Al$_5$ScAs$_5$Se in P1, no. 1 | AM05 (remark: doubtful: it includes the strain energy of another functional's geometry) | mixing enthalpy with respect to C2/m Sc$_6$As$_5$Se and C2/m Al$_6$As$_5$Se 44.76 meV per atom
Sc2Al4As5Se in C2 | AM05 (remark: doubtful: it includes the strain energy of another functional's geometry) | mixing enthalpy with respect to C2/m Sc$_6$As$_5$Se and C2/m Al$_6$As$_5$Se 82.33 meV per atom